Calculated properties

compound & symmetry & system & method & remark & result \\
\hline
Hf$_2$Zr$_2$Ta$_3$NbSn$_4$ & C2 & - & PET-OMat-S (machine-learned potential) & doubtful: the cell and its end members may not have kept one structure & energy of mixing from HfZrNb2Sn2 and HfZrTa2Sn2 in the I4mm structure -0.578 meV/atom \\
Fe$_3$Co$_2$Pt$_3$Ni$_4$ & Pm & neutral Pt monovacancy (next to 3 Co, 4 Fe, 1 Ni and 4 Pt), 24-site supercell, all Δμ = 0 relative to the elemental phases & DFT (r2SCAN) & doubtful: it includes the strain energy of another functional's geometry & formation energy 1.55 eV \\